Within r²SCAN+rVV10, the HfI₄ adsorption complex on clean Co(0001) (1.19 intact molecules per nm²) is found to have a d_min(I_ads-Co_surf) of 2.67 Å, a d_min(Hf_ads-Co_surf) of 2.31 Å and a largest-magnitude change in Hf-I bond length on adsorption (signed) of 0.392 Å.